DFT results

SevenNet-l3i5 (machine-learned potential) run on ordered Cs1.5Li1.5As [No. 166], tellurium incorporated on the arsenic sublattice (Te_As), 1 out of 8 finished: substitutional energy = -1.40 eV
r2SCAN run on Ca2MgAg3 [No. 164], sodium incorporated on the calcium sublattice (Na_Ca) (site 2 of 3), 1 out of 12 finished: substitutional energy = 0.83 eV
r²SCAN+rVV10 run on Hf2ZrTi2S10 [No. 156], chlorine incorporated on the sulfur sublattice (Cl_S) (site 8 of 10), 1 out of 30 finished: substitutional energy = -0.08 eV
PBEsol run on ScIn2Al3N6 [Cm], Hg substituting for Al (site 2 of 3), 1 in 9 finished: substitutional energy = 6.42 eV
r2SCAN run on V4Al5 [I4/mmm], W substituting for V, 1 in 12 finished: substitutional energy = 0.48 eV
HSE06 run on C54-TiSi2, magnesium incorporated on the silicon sublattice (Mg_Si), 1 out of 24 finished: substitutional energy = 1.78 eV
vdW-DF3-opt1 run on ordered Mg0.4Cd0.6S [No. 160], lithium incorporated on the magnesium sublattice (Li_Mg) (site 1 of 2), 1 out of 8 finished: substitutional energy = 1.94 eV
PBEsol run on Zr2PdAu [P4/mmm], Hg substituting for Au, 1 in 8 finished: substitutional energy = 0.57 eV
r²SCAN+rVV10 run on dittmarite-type KH2CoPO5, silicon incorporated on the phosphorus sublattice (Si_P), 1 out of 4 finished: substitutional energy = 0.24 eV
rVV10 run on SnSb4Se7 [P21/m], Al substituting for Sn, 1 in 4 finished: substitutional energy = 0.20 eV
PBEsol run on Nb6Mo5Al [C2/m], Sc substituting for Nb (next to 2 Al, 6 Mo and 6 Nb), 1 in 12 finished: substitutional energy = 0.47 eV
r2SCAN run on Mg7Sb [Fm-3m], Mn substituting for Mg (next to 12 Mg), 1 in 28 finished: substitutional energy = 0.27 eV
HSE06 run on InGaAl2P4 [P-4m2], Pb substituting for Al (site 3 of 3), 1 in 8 (remark: doubtful) finished: substitutional energy = 2.80 eV
r2SCAN run on Sr3Au9Ag2 [No. 12], zinc incorporated on the gold sublattice (Zn_Au) (8-fold site), 1 out of 18 finished: substitutional energy = -0.04 eV
PET-OMat-S (machine-learned potential) run on AgInSe2 [R-3m], Sc substituting for In, 1 in 7 finished: substitutional energy = -2.61 eV
rev-vdW-DF2 run on SrMg6Al2 [No. 123], yttrium incorporated on the strontium sublattice (Y_Sr), 1 out of 4 (remark: doubtful: it includes the strain energy of another functional's geometry) finished: substitutional energy = 0.08 eV